Compound & Space group & Method & Mean atomic volume at room temperature including lattice vibrations from r2SCAN with a Hubbard U correction [Å^3/atom] \\
\hline
BaCu2O4 & C2/m & r²SCAN+U, at 300 K with vibrations & 15.90 \\
Er$_2$Mo$_2$O$_7$ & P1, #1 & r²SCAN+U, at 300 K with vibrations & 12.39 \\
MgTi(BO$_3$)$_2$ & R$\bar{3}$, #148 & r²SCAN+U, at 300 K with vibrations & 9.23 \\